LDA gives cubic BaRuO3 an electronic DOS in a window of about ±0.2 eV centered on the Fermi energy of 0.804 states/eV per atom, a spin polarization around the Fermi energy of 2.75 % and a largest local magnetic moment (spin contribution) of 0.600 Bohr magnetons.
r²SCAN predicts that LaAg2 (P6/mmm) has a formation energy per atom of -0.29 eV/atom.
GGA-PBEsol gives CdHgZn2Te4 (P3m1, No. 156) an atomic volume of 30.9 A^3/atom.
r²SCAN gives Ba3Ni2WO9 (P63/mmc, No. 194) a largest local magnetic moment (spin contribution) of 1.190 Bohr magnetons.
GGA-PBE gives FeCoPd2 (Fm-3m, No. 225) (in the unit cell of FeCoNi2) a magnetization M of 1.24 μB/atom.
GGA-PBE predicts that MnS2 (Pnnm, No. 58) (+1.5% (001) biaxial strain) (remark: doubtful) has an electronic DOS in a window of about ±0.2 eV centered on the Fermi energy of 0.289 states/eV per atom.
MACE-MPA-0 (machine-learned potential) predicts that CdZn3Te4 (Amm2, No. 38) has a formation energy per atom of -0.48 eV/atom.
GGA-PBEsol gives TiNbCN (P-6m2, No. 187) a formation energy per atom of -1.02 eV/atom.
LDA gives ZrWN2 (P4/mmm) an electronic DOS in a window of about ±0.2 eV centered on the Fermi energy of 0.512 states/eV per atom.
GGA-PBEsol gives Sc2Ge2Se5 (P-3m1, No. 164) a calculated minimum direct band gap of 0.750 eV.
LDA gives ZnTiWO6 (Cm) (+2% uniaxial strain along [100]) an atomic volume of 11.4 A^3/atom.
GGA-PBEsol gives ScTaH2 (Pmmm, No. 47) (-1.5% (001) biaxial strain) a longest Ta bond length in the first coordination shell of 1.895 angstrom and an ε⊥ (normal to the (001) plane) of 1.233 %.